crystal & symmetry & system & theory & remark & result \\
\hline
KLiZnO2 (potassium lithium zinc oxide) & C2/m & (110) face, 9.4 Å slab & HISS & - & conduction band minimum below the vacuum level 1.3 eV \\
TaIrCo intermetallic & P63/mmc & niobium incorporated on the tantalum sublattice, 16.7% Nb substitution & PBEsol & - & density of states N(E) averaged over approximately EF ± 0.4 eV 0.675 states/eV per atom \\
Sn2PbS2Se & Cmc21 & (110) face, 11.3 Å slab & PBEsol & doubtful: the cell's symmetry or starting geometry may have kept it from a lower structure & ionization potential 4.5 eV \\
LaY4Au5 intermetallic & - & (110) slab, thickness ≈ 10 Å, Ag substituted for the outermost Au & MS0 & doubtful & density of states N(E) averaged over approximately EF ± 0.2 eV 0.873 states/eV per atom \\
Ca2SnO4 (calcium tin oxide) & Pbam & molybdenum incorporated on the calcium sublattice, site fraction 1/8 & r2SCAN & doubtful: the result may have an error that comes from the set-up or the analysis & doped-site bond distance d_avg, averaged over the 7 nearest neighbours 2.332 Å \\
HfSSe & C2/c & atomically thin sheet, 1L & LDA & - & reciprocal of the direction-averaged inverse hole effective mass 0.196 m_e \\
Sr2MgAg4Ga3 & P-4m2 & neutral Mg-on-Ga antisite (5-fold site), 30-atom cell & r2SCAN & - & density of states N(E) averaged over approximately EF ± 0.4 eV 0.478 states/eV per atom \\
Mg3Ga intermetallic & P-6m2 & neutral hydrogen at an interstitial site, 48-atom supercell, Mg-rich conditions & PBEsol & - & formation energy 0.1 eV \\